crystal & symmetry & system & method & remark & result & observed \\
\hline
Ga2TeSe & P3m1 & - & PET-OMat-S+D3(BJ) (machine-learned potential) & - & bulk modulus 28 GPa & - \\
LaIrP (lanthanum iridium phosphide) & I4$_{1}$md & (110) slab, film thickness 5.8 Å & DFT-PBEsol & - & mean distance to the nearest neighbour 2.499 Å; distance between the film's outermost nuclei 4.164 Å; shortest distance between two atoms 2.265 Å & - \\
PtPdNi$_{2}$Si$_{4}$ (platinum palladium nickel silicide) & Pm & Si$_\text{Pt}^{0}$ center, 32-atom simulation cell, with respect to the elemental phases & PET-OMat-S (machine-learned potential) & - & defect formation energy 2.68 eV & - \\
Si6SnGe5 & P31m & - & DFT (r2SCAN) & - & hole mass (harmonic mean over directions) 0.173 m_e; shear modulus (Hill average) 58.23 GPa; Young's modulus (Hill average) 140.6 GPa; highest zone-centre vibration of the computed cell 464.6 cm⁻¹; energy of mixing from SiGe and SiSn in the P-6m2 structure 12.07 meV/atom; Poisson's ratio (Hill average) 0.207 & - \\
Cs$_{2}$SnBr$_{2}$I$_{4}$ & I4/mmm & - & DFT-PBEsol & - & lattice constant a 8.061 Å; lattice constant c 11.26 Å; density 4.776 g/cm³; mean distance to the nearest neighbour 3.043 Å; mean distance from Br to its nearest neighbour 2.649 Å & - \\
GeSi$_{2}$ & Imma & - & DFT-PBE & - & volume 21.5 Å³/atom & - \\
rutile MgF2 & P42/mnm & Cu substituting for Mg, 1 in 8 & DFT-PBEsol & - & lattice constant a 4.621 Å; lattice constant c 3.076 Å; mean distance from the doped site to its 6 nearest neighbours 2.031 Å; change in volume per atom 0.501 % & - \\
ordered Ta$_{0.5}$Nb$_{0.5}$Ru & P4/mmm & Hf$_\text{Ta}$ center, 1 in every 8 substituted & DFT (r2SCAN) & doubtful: it includes the strain energy of another functional's geometry & substitution energy -0.69 eV & - \\
HfWO$_{4}$ (hafnium tungsten oxide) & Cmmm & - & DFT (LDA) & - & density of states within about 0.2 eV of the Fermi level 0.769 states/eV per atom & - \\
GeSSe & P3m1 & - & DFT (LDA) & - & volume 20.0 Å³/atom & - \\
TiB (titanium boride) & Pnma & W$_\text{Ti}$ center, 1 in every 16 substituted & DFT-PBEsol & - & density of states within about 0.4 eV of the Fermi level 0.487 states/eV per atom & - \\
TiSn$_{2}$Se$_{6}$ (titanium tin selenide) & R$\bar{3}$ & free-standing 2D crystal, 2-layer slab & DFT (LDA) & doubtful & density of states within about 0.2 eV of the Fermi level 0.321 states/eV per atom & - \\
ordered Ga$_{0.75}$Al$_{0.25}$P & Amm2 & - & PET-OMAD-S (machine-learned potential) & - & volume 20.2 Å³/atom & - \\
GeBi2Sb2Te7 & P3m1 & Br substituting for Te (site 2 of 7), 1 in 21 & rev-vdW-DF2 & doubtful & substitution energy -0.20 eV & - \\
monoclinic ZrO$_{2}$ & P2$_{1}$/c & (001) slab, film thickness 7.8 Å & DFT-PBEsol & - & electron affinity 3.29 eV & ZrO2 (phase not stated): electron affinity = 2.4 eV \\
ZrGeO$_{4}$ & C2/m & - & DFT-PBEsol & - & shortest distance between two atoms 1.733 Å & - \\